At the LC-ωPBE-D3(BJ)/SMD//B3LYP-D4 level, acid hydrolysis of the Si-O bond of Si(C6H5)(OH)2-OSiH3 by H3O⁺ in water (cluster model of a low-k film or silane monolayer) (3 further explicit waters, etchant at 1 mol/L, associative path) (remark: this method missed its lab check; the change with temperature is unreliable; probably too high, as the hydronium must stay beside the bond) shows a log10 of the Eyring rate per bond in s⁻¹ (80 °C, 1 mol/L of etchant) of -0.5 and a log10 of the Eyring rate per bond in s⁻¹ (160 °C, 1 mol/L of etchant) of 0.1.

At the G0W0@ωB97X-D3(BJ)//ωB97X-D3(BJ) level, gaseous Mo(EtCp)(CO) (name: carbonyl(ethylcyclopentadienyl)molybdenum) (remark: not checked against measurements) shows a binding energy of occupied level 19 (counted from the highest, with levels of like energy grouped) of 18.1 eV, a binding energy of occupied level 20 (counted from the highest, with levels of like energy grouped) of 20.3 eV, a binding energy of occupied level 21 (counted from the highest, with levels of like energy grouped) of 22.5 eV, a binding energy of occupied level 22 (counted from the highest, with levels of like energy grouped) of 24.6 eV, a binding energy of occupied level 23 (counted from the highest, with levels of like energy grouped) of 26.9 eV and a binding energy of occupied level 24 (counted from the highest, with levels of like energy grouped) of 32.2 eV.

At the r2SCAN+rVV10 level, SiF4 adsorption on clean Ia-3 In2O3(111) (coverage 0.56 per nm², intact) (remark: at best metastable, as a reacted form is lower in r2SCAN+rVV10) shows a deformation energy of the surface of 0.77 eV, a deformation energy of the adsorbate of 3.75 eV, an interaction energy of the deformed adsorbate and surface of -6.10 eV, a nonlocal dispersion term of the adsorption energy of -0.32 eV, a zero-point energy change on adsorption of 0.02 eV and a highest harmonic wavenumber of the adsorbate of 952 cm-1.

At the r2SCAN+rVV10 level, the ligand transfer F* + CCl4 → Cl* + CFCl3, which hands Cl to a top Al atom (originally bonded to 5 F) on α-AlF3(01-12) (CN = 5 site) (1.92 nm² cell) (remark: this method missed its lab check on barriers; the saddle may be that of another motion) shows an activation barrier (from the adsorbed state) of 0.54 eV, a transition-state energy (relative to the separated reactants) of -0.16 eV and a reverse barrier (from an intermediate) of 0.28 eV.

At the ωB97M-V//ωB97X-D3(BJ) level, the gas-phase abstraction Ir(CH3NC(CH3)NCH3)(CO)2 + Cl → Ir(CH3NC(CH3)NCH2)(CO)2 + HCl (Me-amd: N,N'-dimethylacetamidinate) (remark: this method missed its lab check on activation energies) shows an activation enthalpy at 298 K (from separated reactants, doublet path) of -46.7 kJ/mol.

At the hybrid DFT (HSE06) level, near-interface V_Al, SiO2 on the polar faces of Al0.25Ga0.75N (5.9 Å into the Al0.25Ga0.75N from interface 1, the metal face, (0001), of Al0.25Ga0.75N against SiO2, at a site bonded to 4 N) (remark: one site in one model; the defect moves or rebonds away from this site) shows a net spin moment (charge state +4) of 1 μB, a shortest distance across the vacancy, N-N (charge state +4) of 1.27 Å and a largest Hirshfeld spin of one atom, on N (charge state +4) of 0.74 μB.

According to HSE06 (partly with r2SCAN force constants) + T-matrix and Boltzmann transport, tantalum replacing gallium (Ta_Ga) in zincblende GaAs (space group F-43m) (charge +2, no free-carrier scattering, 1e20 defects/cm³) (remark: the same calculation in r2SCAN missed its lab check on dopants that give free carriers; the defect's scattering is probably a little low; from a small supercell, whose images affect the defect strongly) has a lattice thermal conductivity at 300 K (with only the defect's force-constant change) of 25.7 W/(m K).

According to RPBE, an adsorbed Pt monomer on compressively strained Cu(110) (1.5%, biaxial) (remark: the same calculation in r2SCAN+rVV10 missed its lab check on metal adatoms) has an adsorption energy from the free atom (negative if bound) of -4.746 eV.

At the r2SCAN+rVV10 level, a top Ca atom (originally bonded to 7 F) carrying 2 CO on CaF2(111) (1.52 nm² cell) (remark: a state may be metastable) shows a Bader charge of the Ca atom of 1.64 e, a total Bader charge of the ligands of -0.04 e, an outward displacement of the Ca atom of 1.55 Å, a length of the Ca atom's shortest bond to the surface of 2.09 Å and a number of the Ca atom's remaining bonds to the surface of 4.

At the TASK level, oxygen vacancy (V_O) close to the interface between amorphous Y2O3 and amorphous SiO2 (2.7 Å into the amorphous Y2O3 from interface 1, at a site bonded to 4 Y) (remark: one site in one model; the defect moves or rebonds away from this site; a lower structure may be missing; the same calculation in HSE06 missed its lab check) shows a transition level above valence band of amorphous Y2O3 (+2/0) of 3.85 eV.

According to harmonic transition-state theory on rev-vdW-DF2, the decomposition of surface-bound CH3CH2OH to surface-bound CH2CH2OH and H on Ir(111) with 2.9 coadsorbed CH2CHCH2 per nm² (1.03 nm² cell) (remark: this method missed its lab check on clean surfaces' barriers) has a log10 of the forward rate constant in s⁻¹ (200 °C) of 3.3, a log10 of the forward rate constant in s⁻¹ (300 °C) of 4.6, a log10 of the forward rate constant in s⁻¹ (400 °C) of 5.6 and a log10 of the backward rate constant in s⁻¹ (300 °C, per site at unit coverages) of 5.2.

According to r2SCAN-D4/SMD//B3LYP-D4, the aqueous oxidation of the Si-Ge bond of Si(OH)-Ge at a corner of a ten-atom cage cut from silicon and capped with H, as on a (111) face, with Si elsewhere (a cluster model of SiGe) by H2O2 (3 further explicit waters, etchant at 1 mol/L, multistep oxidation) (remark: this method missed its lab check) has a Gibbs energy of the reactant complex relative to the separated reactants (25 °C) of 16.3 kJ/mol, a Gibbs energy of the first intermediate relative to the separated reactants (adduct, 25 °C) of 60.6 kJ/mol, a Gibbs energy of the second transition state relative to the separated reactants (H transfer, 25 °C) of 61.8 kJ/mol, a Gibbs energy of the second intermediate relative to the separated reactants (adduct, 25 °C) of 60.2 kJ/mol, a Gibbs energy of the third transition state relative to the separated reactants (Ge-O forms, Si-Ge breaks, O-O breaks and 3 H transfers, 25 °C) of 52.1 kJ/mol and a Gibbs energy of the product complex relative to the separated reactants (25 °C) of -409.4 kJ/mol.